DFT results

hydroxylated α-Al2O3 substrate, (0001) face, bridging OH site density 15.3 nm⁻², reaction O-AlMe2* + H2O2 → O-AlMe(OMe)* + H2O (oxidant's insertion; following O-H* + AlMe3 → O-AlMe2* + CH4; the grafted Al is bonded to one O and one OH of the surface), periodic surface cell, 1.37 nm² by r2SCAN+rVV10 → TS distance between the Al and O atoms that become bonded 1.96 Å, TS distance between the C and O atoms that become bonded 2.41 Å, TS distance between the H and O atoms that become bonded 1.97 Å, R(Al-C) in the transition-state geometry, bond broken 2.11 Å, transition-state interatomic distance of the O–O bond broken in the reaction 1.68 Å, R(O-H) in the transition-state geometry, bond broken 0.98 Å